{"formula": "sliding α-In2Se3 vdW bilayer (outer cation planes fourfold coordinated, initial stacking AbBcA BaCcB, final stacking AbBcA CbAaC)", "case": "with -4% biaxial strain applied, stacking notation starts at the bottom, capitals mark anions", "xc": "rev-vdW-DF2", "remark": "not checked against measurements", "2D elastic constant C11 of one layer [N/m]": 84.4, "2D elastic constant C12 of one layer [N/m]": 38.3}
{"formula": "R-stacked bilayer MoSe2 sliding from the AbA BcB to the AbA CaC configuration", "case": "at 2 GPa vertical pressure, sites listed from the bottom up, capitals for anions", "xc": "LDA", "remark": "not checked against measurements", "2D elastic constant C11 of one layer [N/m]": 124.4, "2D elastic constant C12 of one layer [N/m]": 26.0}
{"formula": "a parallel bilayer of InSe sliding from AbbA BccB to AbbA CaaC stacking", "case": "at +2% biaxial strain, sites lettered from the bottom, anions in capitals", "xc": "LDA", "remark": "not checked against measurements", "2D elastic constant C11 of one layer [N/m]": 51.1, "2D elastic constant C12 of one layer [N/m]": 12.4}
{"formula": "R-stacked bilayer WS2 sliding from the AbA BcB to the AbA CaC configuration", "case": "at 8 GPa vertical pressure, sites listed from the bottom up, capitals for anions", "xc": "r2SCAN+rVV10", "remark": "not checked against measurements", "2D elastic constant C11 of one layer [N/m]": 159.1, "2D elastic constant C12 of one layer [N/m]": 35.3}
{"formula": "a parallel bilayer of GaSe sliding from AbbA BccB to AbbA CaaC stacking", "case": "sites lettered from the bottom, anions in capitals", "xc": "LDA", "remark": "not checked against measurements", "2D elastic constant C11 of one layer [N/m]": 80.8, "2D elastic constant C12 of one layer [N/m]": 19.1}
{"formula": "antiparallel-stacked SnS2 bilayer (interlayer sliding, AbC AcB → AbC BaC)", "case": "with -2% biaxial strain applied, stacking notation starts at the bottom, capitals mark anions", "xc": "LDA", "remark": "not checked against measurements", "2D elastic constant C11 of one layer [N/m]": 90.0, "2D elastic constant C12 of one layer [N/m]": 24.1}